First-principles data

When Cd2ZnS2Te (Imm2) is calculated with vdW-DF-cx, the computed smallest direct gap is 0.632 eV.

When hydrogen incorporated on the oxygen sublattice ($\mathrm{H_{O}}$) (site 3 of 4) in Zn$_{3}$Ta$_{2}$O$_{8}$ (C2/c) (1 of 16 replaced) is calculated with DFT (r2SCAN), the substitution energy is 5.6 eV.

We ran HISS on PdGe$_{3}$P$_{2}$ (P1) and found that its volume is 18 Å³/atom.

We ran hybrid DFT (HSE06) on a neutral magnesium antisite on the cadmium site ($\mathrm{Mg_{Cd}}$) (site 3 of 4) in MgCd$_{2}$SeTe$_{2}$ (Cm) (36-atom supercell, referenced to the pure elements) and found that its defect formation energy is -1.1 eV.

We ran r2SCAN+rVV10 on TaCo$_{2}$B$_{4}$ (Immm) and found that its energy of formation is -0.5 eV/atom.

When Sn substituting for Si in Ti2SiGe3 (C222) (1 in 6) is calculated with DFT (r2SCAN), the density of states within about 0.4 eV of the Fermi level is 0.370 states/eV per atom.

When a neutral Mo vacancy (next to 6 Nb and 2 Ti) in TiNb5Mo6 (Immm) (24-atom cell) is calculated with DFT (r2SCAN), the density of states within about 0.4 eV of the Fermi level is 0.919 states/eV per atom.

When a (100)-oriented InGaPSb surface (Pmm2) (14.7 Å thick film) is calculated with sX-LDA, the ionization energy is 4.8 eV.

We ran DFT (r2SCAN) on tin incorporated on the indium sublattice ($\mathrm{Sn_{In}}$) in Gd$_{3}$InO$_{6}$ (Cmc2$_{1}$) (1 of 4 replaced) and found that its largest spin moment on one atom is 6.934 μB.

We ran DFT (r2SCAN) on the (110) surface of AuCu4 (I4/mmm) (3.8 Å film) and found that its surface energy is 1.5 J/m2. Experimentally, Cu0.8Au0.2 (alloy) has a mean surface energy of 1.16 J/m² (1123 K).

We ran DFT (r2SCAN) on a (110)-oriented MgPt$_{8}$ surface (I4/mmm) (17.6 Å thick film) and found that its mean distance to the nearest neighbour is 2.732 Å, its distance between the film's outermost nuclei is 15.61 Å and its shortest distance between two atoms is 2.696 Å.

We ran DFT (r2SCAN) on Mn$_{3}$Fe$_{3}$PtNi (P4mm) and found that its density of states within about 0.4 eV of the Fermi level is 0.646 states/eV per atom, its spin polarisation near the Fermi level is -55.31 % and its largest spin moment on one atom is 3.767 μB.

We ran PET-OMAD-S (machine-learned potential) on Mo$_{5}$WGe$_{6}$Si$_{6}$ (Amm2) and found that its bulk modulus is 189 GPa.

When TiTaAl4 (I-4m2) is calculated with DFT (r2SCAN), the lattice constant a is 3.950 Å and the lattice constant c is 24.29 Å.

We ran hybrid DFT (HSE06) on a (110)-oriented VIrCuGa surface (F$\bar{4}$3m) (6.3 Å thick film) (remark: doubtful: it includes the strain energy of another functional's geometry) and found that its surface energy is 2.0 J/m2.

When a (10$\bar{1}$0) slab of Sr$_{2}$LaAg$_{6}$ (approximately 14 Å in thickness, {11-20}-oriented in the parent hexagonal frame, cadmium in place of the outermost silver) is calculated with hybrid DFT (HSE06), the computed band gap is 0.0 eV.

When a (100)-oriented Ba$_{2}$CrO$_{3}$F surface (P4/nmm) (5.9 Å thick film) is calculated with HISS, the ionization energy is 4.1 eV.

When Ca substituting for Sb (3-fold site) in Sb2AsS2 (C2/m) (1 in 12) is calculated with DFT (LDA) (remark: doubtful: it includes the strain energy of another functional's geometry), the substitution energy is -2.4 eV.

When Pb2SnSTeSe (Cm, #8) is calculated with DFT (LDA) (remark: doubtful: it includes the strain energy of another functional's geometry), the energy of mixing from Pb2SnSTe2 and Pb2SnSSe2 in the P3m1 structure is 14.50 meV/atom.

We ran SCAN+rVV10 on a (100)-oriented mercury(II) sulfide surface (Pmmn) (4.2 Å thick film) and found that its electron affinity is 4.3 eV.

When a neutral Ba vacancy (next to 3 Br, 1 Pd and 2 Pt) in Ba4PtPdBr2 (P2/m) (32-atom cell) is calculated with N12, the density of states within about 0.4 eV of the Fermi level is 0.506 states/eV per atom.

We ran DFT (r2SCAN) on a (001)-oriented EuSnF$_{7}$ surface (P2$_{1}$) (8.1 Å thick film) and found that its ionization energy is 9.4 eV.

We ran BEEF-vdW on a (10$\bar{1}$0)-oriented HfTiGe surface (P$\bar{6}$2m) (6.1 Å thick film) and found that its density of states within about 0.2 eV of the Fermi level is 1.559 states/eV per atom.

We ran r2SCAN+D3(BJ) on bromine incorporated on the tellurium sublattice ($\mathrm{Br_{Te}}$) in Sb$_{2}$Se$_{2}$Te (R3m) (1 of 7 replaced) and found that its substitution energy is -0.1 eV.